Compound  Symmetry  Case  Theory  Remark  Effective activation energy at 300 °C of diffusion by the Co antisite-vacancy pair, formation plus migration [eV]
CoSi2  Fm-3m  0.2 at.% excess Si  RPBE + dilute-defect thermodynamics  the same calculation in r2SCAN missed its lab check on diffusion in compounds; a lower path may exist  6.37